Simulation summary

Compound & Case & Functional & Remark & Result \\
\hline
bare Ru(0001) & trichloro(cyclopentadienyl)hafnium adsorbed on a full inhibitor layer of (dimethylamino)trimethylsilane (bound by SiMe3(NMe2) → SiC5H14N* + ½ H2; 1.9 per nm²), less one molecule per cell,, 1.57 nm² cell, gas at 10 Pa & transition-state theory on optB88-vdW//r2SCAN+rVV10 & not checked against measurements; with estimated vibrations & log₁₀ of the equilibrium fractional surface coverage of the undissociated molecule at 250 °C, reactions excluded 0.0 \\
bare W(110) & (cyclopentadienyl)trimethoxohafnium adsorbed on a full inhibitor layer of (dimethylamino)trimethylsilane (bound by SiMe3(NMe2) → SiC5H14N* + ½ H2; 2.0 per nm²), 1.48 nm² cell, gas at 10 Pa & transition-state theory on optB88-vdW//r2SCAN+rVV10 & not checked against measurements; with estimated vibrations & log₁₀ of the equilibrium fractional surface coverage of the undissociated molecule at 250 °C, reactions excluded -6.5 \\
OH-terminated amorphous SiO₂ (4.1 OH nm⁻²) & bis(ethylcyclopentadienyl)ruthenium adsorbed on a full inhibitor layer of butyl(dimethylamino)dimethylsilane (bound by SiMe2(nBu)(NMe2) + H* → SiC6H15* + C2H7N; 2.1 per nm²), in-plane cell area 1.45 nm², pressure of the gas 10 Pa & transition-state theory on optB88-vdW//r2SCAN+rVV10 & not checked against measurements; one patch of a glass that a learned potential made; the slab has a lower form; with estimated vibrations & log₁₀ of the equilibrium fractional surface coverage of the undissociated molecule at 250 °C, reactions excluded -5.8 \\
amorphous Al2O3 with 7.2 OH per nm² & bis(ethylbenzene)molybdenum adsorbed on a full inhibitor layer of ethanol (bound by EtOH + OH* → C2H5O* + H2O; 5.4 per nm²), less one molecule per cell,, 1.11 nm² cell, gas at 10 Pa & transition-state theory on HSE06-D3(BJ)//r2SCAN+rVV10 & not checked against measurements; crowded by its periodic images; one patch of a glass that a learned potential made; the slab has a lower form; with estimated vibrations & log₁₀ of the equilibrium fractional surface coverage of the undissociated molecule at 250 °C, reactions excluded -5.8 \\
NH₂/NH-terminated amorphous Si₃N₄ (4.3 NH₂/nm², 4.3 NH/nm²) & Mo(CO)6 adsorbed on a full inhibitor layer of acetic acid (bound by AcOH + NH2* → C2H3O2* + NH3; 4.3 per nm²), less one molecule per cell,, in-plane cell area 1.16 nm², pressure of the gas 10 Pa & transition-state theory on optB88-vdW//r2SCAN+rVV10 & not checked against measurements; one patch of a glass that a learned potential made; the slab has a lower form; with estimated vibrations & log₁₀ of the equilibrium fractional surface coverage of the undissociated molecule at 250 °C, reactions excluded -6.0 \\
OH-terminated amorphous HfO₂ (6.7 OH nm⁻²) & MoO2Cl2 adsorbed on a full inhibitor layer of (dimethylamino)trimethylsilane (bound by SiMe3(NMe2) + H* → SiC3H9* + C2H7N; 2.5 per nm²), less one molecule per cell,, in-plane cell area 1.19 nm², pressure of the gas 10 Pa & transition-state theory on r2SCAN+rVV10 & not checked against measurements; one patch of a glass that a learned potential made; with estimated vibrations & log₁₀ of the equilibrium fractional surface coverage of the undissociated molecule at 400 °C, reactions excluded -2.6 \\
clean Cu(111) surface & (cyclopentadienyl)tris(dimethylamido)hafnium adsorbed on a full inhibitor layer of 1,3-dimethylimidazol-2-ylidene (bound by IMe → C5H7N2* + ½ H2; 3.4 per nm²), less one molecule per cell,, in-plane cell area 1.48 nm², pressure of the gas 10 Pa & transition-state theory on rev-vdW-DF2//r2SCAN+rVV10 & not checked against measurements; with estimated vibrations & log₁₀ of the equilibrium fractional surface coverage of the undissociated molecule at 250 °C, reactions excluded -8.7 \\
OH-terminated amorphous TiO₂ (4.1 OH nm⁻²) & dimethylbis(methylcyclopentadienyl)hafnium adsorbed, in-plane cell area 1.46 nm², pressure of the gas 10 Pa & transition-state theory on HSE06-D3(BJ)//r2SCAN+rVV10 & not checked against measurements; one patch of a glass that a learned potential made & log₁₀ of the equilibrium fractional surface coverage of the undissociated molecule at 250 °C, reactions excluded -0.7 \\
hydroxylated m-ZrO₂(1̄11) with 4.5 bridging OH/nm² & tricarbonyl(trimethylenemethane)ruthenium adsorbed on a full inhibitor layer of butanethiol (bound by BuSH + OH* → C4H9S* + H2O; 3.0 per nm²), in-plane cell area 1.33 nm², pressure of the gas 10 Pa & transition-state theory on rev-vdW-DF2//r2SCAN+rVV10 & not checked against measurements; with estimated vibrations & log₁₀ of the equilibrium fractional surface coverage of the undissociated molecule at 250 °C, reactions excluded -8.4 \\
amorphous MoO3 with 4.1 OH per nm² (a model of molybdenum's native oxide), carrying the product of O-H* + MoO2Cl2 → O-MoO2Cl* + HCl & H2 adsorbed, in-plane cell area 1.46 nm², pressure of the gas 10 Pa & transition-state theory on optB88-vdW//r2SCAN+rVV10 & not checked against measurements; one patch of a glass that a learned potential made; the precursor's own reaction is doubtful & log₁₀ of the equilibrium fractional surface coverage of the undissociated molecule at 250 °C, reactions excluded -6.6 \\
amorphous WO3 with 4.1 OH per nm² (a model of tungsten's native oxide) & MoO2Cl2 adsorbed on a full inhibitor layer of (dimethylamino)trimethylsilane (bound by SiMe3(NMe2) + H* → SiC3H9* + C2H7N; 2.7 per nm²), less one molecule per cell,, 1.46 nm² cell, gas at 10 Pa & transition-state theory on r2SCAN+rVV10 & not checked against measurements; one patch of a glass that a learned potential made; with estimated vibrations & log₁₀ of the equilibrium fractional surface coverage of the undissociated molecule at 400 °C, reactions excluded -8.4 \\
4H-SiC(0001), with one OH on each top Si atom & HfCl4 adsorbed, 0.98 nm² cell, gas at 10 Pa & transition-state theory on optB88-vdW//r2SCAN+rVV10 & not checked against measurements; on the hexagonally stacked one of this polytype's two terraces & log₁₀ of the equilibrium fractional surface coverage of the undissociated molecule at 250 °C, reactions excluded -4.2 \\
clean Mo(110) surface & MoCl5 adsorbed on a full inhibitor layer of butylphosphonic acid (bound by BuPO3H2 → PC4H10O3* + ½ H2; 5.9 per nm²), less one molecule per cell,, in-plane cell area 1.54 nm², pressure of the gas 10 Pa & transition-state theory on r2SCAN+rVV10 & not checked against measurements; each molecule is taken to wait as the bound ion; the adsorbed precursor is ionized, so this holds only at about one per cell; the reference layer relaxed to a lower form; with estimated vibrations & log₁₀ of the equilibrium fractional surface coverage of the undissociated molecule at 400 °C, reactions excluded 0.0 \\